Computed values

LiAlSi2N4 [Pc]
functional: r²SCAN
net spin moment: 0.0 Bohr magnetons per atom

Y2ZnF8 [P2_1/c, No. 14]
functional: r²SCAN
shear modulus: 40 GPa
Young's modulus of elasticity: 104 GPa

gamma′-V2O5
functional: r²SCAN
net spin moment: 0.0 Bohr magnetons per atom

Sr2PtO3 [Imm2]
functional: r²SCAN+rVV10
K0: 117 GPa

In2Zr5Te8 [C2/m]
functional: r²SCAN+rVV10
K0: 47 GPa

Nb14C6NTe7Se7 [P3, No. 143]
functional: r²SCAN+rVV10
formation enthalpy: -0.8 eV per atom

Hf3Pt4 [R-3, No. 148]
functional: r²SCAN
net spin moment: 0.0 Bohr magnetons per atom

Zr3SnO8 [P-43m, No. 215]
functional: r²SCAN
K0: 224 GPa

Rb7Sc15S18 (0001) surface [R-3, No. 148]
functional: r²SCAN+rVV10
surface energy: 0.1 J m⁻²

pyrochlore Mn2Sc2O7, ion: Cu, by: interstitial, directions: 1
functional: a search for hops corrected in HSE06 (with a learned potential, which alone relaxed some or all structures)
HSE06-calculated migration energy Em of Cu_i along the easiest route: 1.75 eV

SrAl4O7 [C2/c], carriers: electrons
functional: HSE
HSE06 conduction-band effective mass in the light-mass direction: 0.42 m_0
HSE06 electron effective mass along the heaviest direction: 0.45 m_0
assured conduction-band density of states effective mass at the HSE06 level: 0.43 m_0
HSE06 Fermi surface complexity factor for electrons: 1
assured Fermi surface complexity factor for electrons from HSE06: 1
minimum same-k energy spacing from the lowest conduction band to the next near the conduction band minimum in HSE06: 2.46 eV

WRu2Os (221) surface [Cmcm, No. 63]
functional: r²SCAN
surface energy: 3.2 J m⁻²